{"compound": "Ru (ruthenium metal)", "space_group": "No. 194", "method": "PBEsol on rescaled r2SCAN geometries", "remark": "not checked against measurements", "bulk ballistic conductance per unit area along [2-1-10] at 300 K [×10¹⁵ S/m²]": 1.47}
{"compound": "Mo (molybdenum)", "space_group": "No. 229", "method": "PBEsol + non-self-consistent spin-orbit coupling on rescaled r2SCAN geometries", "remark": "not checked against measurements", "bulk ballistic conductance per unit area along [110] at 300 K [×10¹⁵ S/m²]": 1.22}
{"compound": "NiSi2 (nickel disilicide)", "space_group": "No. 225", "method": "r²SCAN", "remark": "not checked against measurements", "bulk ballistic conductance per unit area along [10-1] at 300 K [×10¹⁵ S/m²]": 0.551}
{"compound": "Co", "space_group": "Fm-3m", "method": "r2SCAN on rescaled PBEsol geometries", "remark": "not checked against measurements", "bulk ballistic conductance per unit area along [1-10] at 300 K [×10¹⁵ S/m²]": 1.30}